DFT results

With rev-vdW-DF2, we obtain for RhCl₃ on O-precovered Rh(111) (9.9 O/nm²) (1.01 nm² cell) (remark: the layer rearranges into a higher form than its reference, and a lower one may exist; the search may have missed a lower arrangement of the layer) a shortest adsorbate-surface Rh-Rh bond length of 2.52 Å, a d(Cl_ads–Rh_surf), shortest of 2.35 Å and a longest rhodium-chlorine bond length in the adsorbate of 2.34 Å.